Q: What does rev-vdW-DF2 give for *SiHCH3 decomposition to *CH3 + *SiH over the Ni/Si-terminated (010) facet of NiSi (lattice constants b < a < c)?
A: The C-Si bond length in the transition state (breaking bond) is 2.11 angstrom, the magnitude of the TS imaginary frequency with the slab atoms held fixed is 126 cm⁻¹, the net charge on the adsorbate at the saddle point (Bader partitioning) is -0.07 e and the zero-point energy correction to the forward activation energy is -0.04 eV.

Q: What does rev-vdW-DF2 give for SiH3CH3_ad → CH3_ad + SiH3_ad on Cl-precovered Mo3Si(110) (Si-term., 8.9 Cl_ad/nm²) (surface cell area 1.35 nm²) (remark: the layer rearranges into a higher form than its reference, and a lower one may exist)?
A: The C-Si bond length in the transition state (breaking bond) is 2.52 angstrom, the magnitude of the TS imaginary frequency with the slab atoms held fixed is 49 cm⁻¹, the net charge on the adsorbate at the saddle point (Bader partitioning) is -0.14 e and the zero-point energy correction to the forward activation energy is 0.04 eV.